- monoclinic InPS (No. 11): GGA-PBEsol mean P-site bond distance (CN = 3) 2.406 Å